Calculations on BaCaTe4 (P4/nbm) with r²SCAN+rVV10 yield a density of 5.50 g/cm³, an energy above competing phases of 34 meV/atom and a cohesive energy of 3.74 eV/atom.
Calculations on Lu3Co2Si3 (Cmcm) with DFT (r2SCAN) yield a density of 8.92 g/cm³, an energy above competing phases of -7 meV/atom, a cohesive energy of 5.32 eV/atom and a states at Fermi level of 0.34 per eV per atom.
Calculations on Au2Al2Te3Se (C2) with r²SCAN+rVV10 yield a density of 6.71 g/cm³, an energy above competing phases of 101 meV/atom and a cohesive energy of 3.52 eV/atom.
With DFT-PBEsol, we obtain for Sr3Sc4O9 (R3) a density of 4.52 g/cm³ and an energy above competing phases of 35 meV/atom.
Measurements on ScVO4 (I41/amd) find a density of 3.6 g/cm³. Calculations on zircon-type ScVO4 (I41/amd) with DFT (r2SCAN) yield a density of 3.78 g/cm³, an energy above competing phases of -55 meV/atom and a cohesive energy of 6.46 eV/atom.
With r²SCAN+rVV10, we obtain for ThTe2Br2 (C2/m) a density of 6.09 g/cm³, an energy above competing phases of 14 meV/atom and a cohesive energy of 4.30 eV/atom.
With hybrid DFT (HSE06), we obtain for NaSr7Ti6Ir2O24 (P1) a density of 5.95 g/cm³ and an energy above competing phases of 14 meV/atom.
Experiment gives ScNiSi3 (Amm2) a density of 4.09 g/cm³ (measured density). With r²SCAN+rVV10, we obtain for ScNiSi3 (Cmmm) a density of 4.16 g/cm³, an energy above competing phases of -26 meV/atom, a cohesive energy of 5.37 eV/atom and a states at Fermi level of 0.24 per eV per atom.
With DFT (r2SCAN), we obtain for Y3GeN2 (P63/mmc) a density of 5.76 g/cm³, an energy above competing phases of 106 meV/atom, a cohesive energy of 5.83 eV/atom and a states at Fermi level of 0.17 per eV per atom.
Calculations on Ti4MoTe4 (I4/m) (non-spin-polarized) with DFT (r2SCAN) yield a density of 6.71 g/cm³, a cohesive energy of 4.44 eV/atom and a states at Fermi level of 0.674 per eV per atom.
With DFT (r2SCAN), we obtain for TiMoN2 (P63/mmc) a density of 7.33 g/cm³, an energy above competing phases of 202 meV/atom, a cohesive energy of 6.01 eV/atom and a states at Fermi level of 0.69 per eV per atom.
With rev-vdW-DF2, we obtain for Bi2In2Te5 (P-3m1) a density of 7.21 g/cm³, an energy above competing phases of 48 meV/atom and a states at Fermi level of 0.49 per eV per atom.
Calculations on Ag7ZnAu8F32 (I422) with PBE0 yield a density of 6.82 g/cm³ and an energy above competing phases of 59 meV/atom.
Calculations on V4Mo3Al (P4/mmm) with DFT-PBEsol yield a density of 7.67 g/cm³, an energy above competing phases of 34 meV/atom and a states at Fermi level of 0.65 per eV per atom.
With r²SCAN+rVV10, we obtain for Ta3Te2 (I4/mmm) a density of 11.86 g/cm³, an energy above competing phases of 16 meV/atom, a cohesive energy of 6.29 eV/atom and a states at Fermi level of 0.45 per eV per atom.
Calculations on Ba2Ag2Se3 (R-3m) with r²SCAN+rVV10 yield a density of 5.95 g/cm³, an energy above competing phases of 16 meV/atom and a cohesive energy of 4.10 eV/atom.